- HoFe3B2 [P6/mmm]: mBEEF D(E) averaged from about 0.4 eV below to about 0.4 eV above EF 1.017 states/eV per atom, spin polarisation near the Fermi level -74.44 %, max. atomic spin moment ms 3.448 μ_B